DFT results

monoclinic Ba2ZnO3(001)/tetragonal AgAlS2(101) by r2SCAN+rVV10 => work of separation 2.13 J/m², shortest distance across 1.73 Å, interface dipole -2.68 eV
rhombohedral YI3(0001)/hexagonal BN(0001) by r2SCAN+rVV10 => work of separation 0.24 J/m², shortest distance across 3.81 Å, interface dipole 0.13 eV
interface between Ru(0001) and Fe2P-structured Pd2Si(10−11) by r2SCAN+rVV10 => work of separation 3.48 J/m², work of adhesion (at most twice the metal's surface energy) 3.48 J/m², contact angle 86 degrees, spacing 1.85 Å
Fddd RuGa2(111) on P63/m Si3N4(10-10) by r2SCAN+rVV10 => work of separation 2.31 J/m², shortest distance across 1.92 Å, interface dipole -0.89 eV
tetragonal Y2BiO2(101)/orthorhombic Mo2C(101) by r2SCAN+rVV10 => work of separation 2.23 J/m², shortest distance across 2.09 Å, contact potential -1.72 eV
In(101) on PbF2(111) (fluorite structure) by r2SCAN+rVV10 (remark: this method failed a lab check: a work of adhesion's change between two substrates) => work of separation 0.42 J/m², work of adhesion (at most twice the metal's surface energy) 0.42 J/m², contact angle 100 degrees
I4/mcm Ta2Si(112) on P63/mmc Zr(0001) by r2SCAN+rVV10 => work of separation 4.14 J/m², shortest distance across 2.70 Å, contact potential -0.32 eV
pyroxene-type BiGaO3(001)/tetragonal CaO2(001) by r2SCAN+rVV10 => work of separation 0.55 J/m², shortest distance across 2.31 Å, interface dipole 0.31 eV
interface between Au(001) and BaO-terminated cubic perovskite-structured BaTiO3(001) by r2SCAN+rVV10 (remark: this method failed a lab check: a work of adhesion's change between two substrates) => work of separation 0.70 J/m², work of adhesion (at most twice the metal's surface energy) 0.70 J/m², contact angle 120 degrees
cementite-type Cr3C(001)/orthorhombic AlInN2(010) [wurtzite (10-10)] by r2SCAN+rVV10 (remark: this method failed a lab check: work of separation) => work of separation 4.20 J/m²
Fe2P-type Pd2Si(10-10)/cubic ZrC(100) by r2SCAN+rVV10 => work of separation 3.07 J/m², shortest distance across 1.90 Å, contact potential 0.63 eV
cubic GaP(110)/B3 BeTe(110) by r2SCAN+rVV10 => work of separation 1.58 J/m², shortest distance across 2.15 Å, interface dipole 0.18 eV